We ran PBE on In substituting for Si in Pt4GeSi in C2/m (1 in 4) and found that its N(E) within ~0.4 eV of EF is 0.298 states/eV per atom. We ran PBEsol on rhombohedral ordered YIn0.5Ga0.5O3 in R3, #146 (remark: doubtful) and found that its direction-averaged hole mass mh (harmonic mean) is 2.612 m₀. We ran PBEsol on a (10-10) slab of trigonal Ga2InN3 in P-3m1, #164 (8.0 Å thick) and found that its mean nearest-neighbour distance is 1.965 Å, its z_max − z_min of the slab's atomic positions is 7.033 Å and its shortest interatomic distance is 1.901 Å. When monoclinic HfPb2Si3N8 in Pm, #6 is calculated with PBE, the cell volume per atom is 13.8 A^3/atom. When GdY5 in Pm is calculated with r²SCAN, the N(E) within ~0.4 eV of EF is 0.961 states/eV per atom, the spin polarisation near the Fermi level is 0.96 % and the largest atomic spin magnetic moment is 7.664 μB. When orthorhombic ZrTaIr2Si2 in Pmn2_1, #31 is calculated with LDA, the N(E) within ~0.4 eV of EF is 0.475 states/eV per atom. When the neutral carbon vacancy (VC) in wurtzite SiC (48-atom simulation cell) is calculated with r²SCAN, the total spin magnetic moment of the cell is 2 μB and the largest atomic spin magnetic moment is 0.111 μB. We ran PBEsol on Se substituting for S (next to 3 Cd and 1 Hg) in HgCdS2 in P63mc (1 in 16) and found that its calculated highest occupied to lowest unoccupied eigenvalue gap is 0.090 eV. We ran r²SCAN on the (110) surface of YInN2 in P4/mmm (7.2 Å film) (remark: doubtful) and found that its N(E) within ~0.2 eV of EF is 0.057 states/eV per atom. We ran revTPSS on hexagonal V3Ta2NbC6 in P-6, #174 and found that its N(E) within ~0.4 eV of EF is 0.500 states/eV per atom. We ran r²SCAN+SOC on Ga substituting for Si (next to 1 Si) in Ba5Si3 in P4/ncc (1 in 12) (remark: doubtful: it includes the strain energy of another functional's geometry) and found that its substitution energy E_sub is 0.35 eV. When LaPd2Ge2 in I4/mmm is calculated with PBE, the N(E) within ~0.2 eV of EF is 0.523 states/eV per atom.